Computed values

| formula | space group | case | functional | remark | surface energy [J/m^2] |
|---|---|---|---|---|---|
| Ca$_{2}$NiS (010) | No. 63 | non-spin-polarized | r2SCAN | - | 0.4 |
| ORb$_{4}$ (001) | No. 139 | - | r²SCAN+rVV10 | - | 0.1 |
| Al$_{3}$Au$_{2}$ (01$\bar{1}$1) | No. 164 | - | r²SCAN+rVV10 | - | 1.0 |
| O$_{5}$VY$_{2}$ (210) | No. 62 | - | r2SCAN | - | 0.8 |
| Ba$_{2}$GaLaO$_{5}$ (101) | No. 14 | - | r2SCAN | - | 0.9 |
| Ba3Hf2TiS9 | P63/mmc | (11-23) surface | r2SCAN | - | 0.6 |
| N$_{6}$Ta$_{4}$Ti (11$\bar{2}$2) | No. 182 | - | r2SCAN | - | 2.4 |
| La$_{4}$O$_{24}$Pb$_{4}$Ti$_{7}$ (021) | No. 64 | - | r2SCAN | may be polar | 1.6 |
| As$_{4}$CdIn$_{6}$Se$_{4}$ (210) | No. 216 | - | r²SCAN+rVV10 | - | 0.7 |
| KP$_{2}$PdRb (010) | No. 36 | - | r²SCAN+rVV10 | - | 0.5 |
| ZrMoN2 | Pnma | (112) surface | r2SCAN | - | 2.0 |
| Al$_{4}$NiZn (101) | No. 123 | non-spin-polarized | r2SCAN | - | 1.4 |
| Cl$_{6}$GeHf (11$\bar{2}$6) | No. 146 | - | r2SCAN | - | 0.1 |
| CsF$_{14}$NO$_{2}$W$_{2}$ (1$\bar{1}$0) | No. 2 | - | r²SCAN+rVV10 | - | 0.1 |
| Ga$_{4}$Mg$_{2}$Sn (110) | No. 139 | - | r2SCAN | - | 0.7 |
| In$_{3}$S$_{3}$Se (211) | No. 217 | - | r2SCAN | - | 0.3 |
| BiPtRh$_{3}$Te$_{3}$Y$_{4}$ (11$\bar{2}$0) | No. 160 | - | r²SCAN+rVV10 | - | 1.5 |
| ScWC2 | P63/mmc | (10-10) surface | r2SCAN | - | 2.1 |
| FKO$_{10}$V$_{4}$ (010) | No. 8 | - | r2SCAN | - | 0.2 |
| B$_{8}$ReTaY$_{2}$ (011) | No. 26 | - | r2SCAN | may be polar | 2.7 |
| Au$_{4}$HfSc (111) | No. 123 | - | r2SCAN | - | 1.5 |
| NiCuAl4 | P4/mmm | (112) surface, no spin | r2SCAN | - | 1.6 |
| TiFe8Ru2Si9 | R-3m | (11-23) surface, no spin | PBEsol | - | 2.4 |
| AcMgSb$_{2}$ (100) | No. 57 | - | r²SCAN+rVV10 | - | 0.9 |